Simulation summary

We ran r2SCAN on an O atom (of a hydroxyl; neighbours Zn at 2.12 Å (which has 4 O), In at 2.17 Å (5 O), In at 2.21 Å (6 O); H at 0.986 Å; 0.99 Å from the defect) at interstitial H (charge +1; as a hydroxyl; nearest metals In at 2.5 Å, Zn at 2.6 Å, In at 2.6 Å, Zn at 2.7 Å and Ga at 2.9 Å) in amorphous InGaZnO4 of low density (5.53 g/cm³) (remark: such values missed their lab check; a learned potential made the glass; includes a lasting rearrangement of the glass) and found that its ¹⁷O C_Q is -4.64 MHz and its asymmetry parameter of the nuclear quadrupole interaction is 0.38.
When selenium at the tellurium position in alpha-GeTe (at the chemical-potential limit giving the lowest formation energy, Δμ(Se) = -0.48 eV, Δμ(Te) = -0.08 eV (elemental references)) is calculated with r2SCAN+rVV10 with HSE06 band edges (remark: not checked against measurements), the energy of formation for net charge 0 with the electron chemical potential at the VBM is 0.18 eV and the formation energy for E_F in the middle of the band gap is 0.18 eV.
We ran HSE06-D3(BJ)//r2SCAN+rVV10 on the etch step (*O)3Ti(OH) + HCl(g) → (*O)3TiCl + H2O(g) (HCl replacing OH; Ti in place of the reacting Si atom) on OH-terminated SiO₂(101) (α-cristobalite, single silanols, 4.9 OH nm⁻²) (lateral cell size: 1.63 nm²) (remark: r2SCAN+rVV10 missed its lab check on barriers; a higher saddle may lie on the way; the saddle covers only a later part of the step; the saddle covers only part of the step) and found that its reverse activation barrier with respect to the adsorbed final state is 0.27 eV.
We ran r2SCAN+rVV10 on W on As's site in α-As2Te3 in C2/m (on the 4i site with 6 Te neighbours at a mean 2.87 Å) (remark: this charge state isn't settled) and found that its d_NN(W–As) at q = -1 is 2.61 Å and its off-centre displacement of the W atom at charge -1 is 0.58 Å.
When t-HfO₂:Mg (P42/nmc) with 6.25% Mg on the cation sublattice and 3.12% charge-compensating V_O on the O sublattice (zero stress, one Hf₃₀Mg₂O₆₂ special quasirandom structure (SQS)) is calculated with r2SCAN+rVV10 (remark: not checked against measurements; the tetragonal cell is distorted, and is tetragonal only on average), the mean optical dielectric constant is 4.61.
When the Σ57 (227)[1-10] symmetric tilt grain boundary in CsCl-type IrAl is calculated with PBEsol + SOC + Landauer transport (remark: the same calculation in r2SCAN missed its lab check on pure metals' clean boundaries; may not be converged), the RA is 7.17 fΩ m², the average electron reflection coefficient is 69.1 % and the ballistic Landauer conductance per unit area is 0.09629 ×10¹⁵ S/m².
When the reaction O-H* + IMe → O* and (IMe·H)* (IMe = 1,3-dimethylimidazol-2-ylidene) on amorphous HfO2 with 6.7 OH per nm² (1.19 nm² cell, gas at 10 Pa) is calculated with transition-state theory on r2SCAN+rVV10 (remark: this method missed its lab check on sticking probabilities; no saddle was found; one patch of a glass that a learned potential made; the product can fall back, so it assumes a further step that takes 1 s), the log10 of the site-normalized net reaction rate in s⁻¹ at 150 °C, with competing channels neglected is -2.2, the log10 of the site-normalized net reaction rate in s⁻¹ at 250 °C, with competing channels neglected is -1.8, the log10 of the site-normalized net reaction rate in s⁻¹ at 350 °C, with competing channels neglected is -2.3 and the log10 of the site-normalized net reaction rate in s⁻¹ at 450 °C, with competing channels neglected is -3.7.
We ran scalar-relativistic PBE0 on the isolated neutral Cu–Pb diatomic system (lowest-energy electronic solution found, vs. two non-interacting atoms) (remark: not checked against measurements) and found that its V(r = 0.8 Å) is 508.3 eV and its V(r = 0.9 Å) is 314.6 eV.
When cubic CoSi₂ in Fm3̄m, no. 225 is calculated with optB86b-vdW on r2SCAN geometries, the heat of formation is -0.45 eV atom⁻¹. Experimentally, it has a formation enthalpy of -24.6 kcal/mol (298 K).
When the gas-phase reaction Al(N(CH3)2)2(CH3) → Al(N(CH3)2)(CH3N)(CH3) + CH3 is calculated with a collision-limit estimate on ωB97M(2)//PBE0-D3(BJ) with Lindemann falloff (remark: not checked against measurements), the log10 of an upper bound on the rate constant in s⁻¹ at 300 °C, in 100 Pa of N₂ is -13.7.
We ran optB88-vdW//rev-vdW-DF2 on the decomposition of adsorbed Ir(acac)(CO) to adsorbed Ir(CO) and adsorbed acetylacetonate on the (211) surface of iridium (acac: acetylacetonate) (remark: the same calculation in rev-vdW-DF2 missed its lab check; the barrier may be too low, as DFT didn't follow the whole path) and found that its intrinsic activation energy of the surface step, from the adsorbed reactant is 0.32 eV.
When an interstitial Sn solute atom in hydrogen-containing amorphous silicon nitride (SiN:H, 20% H) (charge state q = 0, arithmetic mean over cells) is calculated with HSE06 on r2SCAN geometries (remark: not checked against measurements; the glass is a bond-switching model; a lower path may be missing; the guest binds to a flaw of the glass in some cells), the E_m for migration 10 Å away from the lowest-energy site is 3.06 eV.
We ran DD-PBE0 on O_i in a-Ga-Zn-O (Ga:Zn = 1:2) (at a site where it rests at charge 0 as a peroxide ion, with O bonded to Zn at 1.97 Å, Ga at 2.21 Å, Zn at 2.24 Å, and O bonded to Zn at 1.93 Å, Zn at 2.00 Å) (remark: a learned potential made the glass; not checked against measurements, and a related check on crystals missed; a single hole may be bound too weakly; one site in one model) and found that its (0/-) acceptor level below the conduction band is 1.26 eV and its (0/-) acceptor level above the valence band is 2.72 eV.
We ran binary-encounter-Bethe (BEB) theory on Hartree-Fock orbitals with an ωB97M-V threshold on gaseous Co(PF3)3 (name: tris(trifluorophosphine)cobalt) (remark: not checked against measurements; Hartree-Fock's electronic state may differ from DFT's) and found that its electron-impact ionization rate constant (Maxwellian EEDF, T_e = 2 eV) is 2.7e-16 m³/s, its electron-impact ionization rate constant (Maxwellian EEDF, T_e = 3 eV) is 1.7e-15 m³/s, its electron-impact ionization rate constant (Maxwellian EEDF, T_e = 5 eV) is 1.1e-14 m³/s and its electron-impact ionization rate constant (Maxwellian EEDF, T_e = 10 eV) is 7.2e-14 m³/s.
When a surface O atom (bonded to 5 Al; 2.2 Å below the adsorbate-free surface's top heavy atom; one of 2 alike) beside reacted AlMe3 (split into CH3Al (on O) and 2 × CH3 (on Al)) on bare (0001) surface of α-Al₂O₃ (adsorbate coverage of 0.73 per nm²) is calculated with r2SCAN on r2SCAN+rVV10 geometries (remark: other products may be lower), the atoms-in-molecules (AIM) charge on O in the ground state is -1.70 e, the Q_Bader of O (final state, incl. core-hole charge) is -0.99 e and the range of initial-state O 1s core-level shifts among like atoms (max − min) is 0.12 eV.
When silicon at the indium position complexed with the oxygen self-interstitial in bixbyite In₂O₃ in Ia3̄, no. 206 (charge +2, spin 1/2, on the In site with 6 O at a mean 2.19 Å, about C1 symmetry, nucleus: Si with 6 O at 1.73 to 1.92 Å, part of the defect, 1.87 Å from the atom with the most spin) is calculated with DD-PBE0 on HSE06 geometries (remark: the isotropic part lacks core polarization), the isotropic HFCC of ²⁹Si is 13.1 MHz and the anisotropic part b of the silicon-29 hyperfine interaction (where A∥ = a + 2b) is -0.40 MHz.
When CeO2 in Fm-3m (fluorite-type structure, in shear on (001) along [110], other stresses relaxed) is calculated with r2SCAN, the ρv² of the slowest elastic wave under 17.5% shear strain is 34.9 GPa and the ρv² of the slowest elastic wave under 21% shear strain is 26.6 GPa.
We ran r2SCAN on Mg5Hg3 in P63/mcm (r2SCAN structure) and found that its ballistic conductance per unit area across the (0001) plane is 0.467 ×10¹⁵ S/m², its ballistic conductance per unit area across the (101̄0) plane is 0.413 ×10¹⁵ S/m², its ballistic conductance per unit area across the (112̄0) plane is 0.413 ×10¹⁵ S/m² and its ballistic conductance per unit area across the (101̄1) plane is 0.459 ×10¹⁵ S/m².
When the gas-phase reaction Pt(MeCp)(CH3)3 → Pt(CH3)2 + cyclo[C(CH3)CHCH(CH3)CHCH] is calculated with transition-state theory on ωB97M(2)//PBE0-D3(BJ) with Lindemann falloff (remark: the same calculation in ωB97M-V missed its lab check on main-group rates), the log10(k_uni/s⁻¹) at 300 °C, 100 Pa N₂ buffer gas is -4.7.
When Cl loss from SiCl₂N(C(CH₃)(NCH(CH₃)₂))(CH(CH₃)₂)* to give SiClN(C(CH₃)(NCH(CH₃)₂))(CH(CH₃)₂)* and Cl* on Ni-terminated δ-Ni₂Si(100) (cell with b < a < c) is calculated with harmonic transition-state theory on optB88-vdW//rev-vdW-DF2 (remark: the same calculation in rev-vdW-DF2 missed its lab check on barriers; the barrier may be too low, as DFT didn't follow the whole path), the 200 °C forward rate constant, log10(k/s⁻¹) is 10.7, the 300 °C forward rate constant, log10(k/s⁻¹) is 11.1, the 400 °C forward rate constant, log10(k/s⁻¹) is 11.4 and the log10 k_b (s⁻¹ per site, unit coverages) at 300 °C is 8.1.
We ran LAK on r2SCAN geometries on an In atom (with a share of the trapped electrons; neighbours O at 2.17, 2.18 and 2.44 Å; H at 2.10 Å; nearest metal In at 3.03 Å; 1.89 Å from the defect) at an O vacancy holding one H (charge -1; as H on metal; the missing O was bonded to 2 In and 1 Ga; nearest metals In at 1.9 Å, Ga at 2.1 Å, In at 2.3 Å, Zn at 2.7 Å and Zn at 3.2 Å) in non-crystalline In–Ga–Zn oxide with [In]:[Ga]:[Zn] = 2:1:1 (remark: such values missed their lab check, which had only other elements; a learned potential made the glass; it may ionize in a larger cell; metals trap two of the electrons, and in HSE06 such forms are almost never as stable as charge +1; the sign means little, as η is near 1) and found that its ¹¹⁵In quadrupole coupling C_Q (eQV_zz/h) is -263 MHz and its asymmetry parameter of the nuclear quadrupole interaction is 0.94.
We ran optB88-vdW//rev-vdW-DF2 on cyclo[CH2CH2CH2CH2CH] adsorbed on Al-terminated θ-CuAl2(001) (remark: the same calculation in rev-vdW-DF2 missed its lab check) and found that its formation energy w.r.t. CH₄(g) + H₂(g) is 3.34 eV.
We ran HSE06 on AuCu3-type ScGa₃ (remark: not checked against measurements) and found that its ballistic conductance per unit area across the (001) plane is 0.811 ×10¹⁵ S/m², its ballistic conductance per unit area across the (110) plane is 0.807 ×10¹⁵ S/m², its ballistic conductance per unit area across the (111) plane is 0.789 ×10¹⁵ S/m² and its average Sharvin conductance per unit area over all plane orientations is 0.807 ×10¹⁵ S/m².
When K adatom on a free-standing 1H-WS₂ monolayer containing a single top-layer S vacancy (at its adsorption site for approach from above) is calculated with r2SCAN+rVV10, the Bader charge on the K atom is 0.88 e, the Hirshfeld-partitioned spin magnetization on K is 0.01 μ_B, the net spin moment is 1 μ_B and the closest K–W distance is 3.70 Å.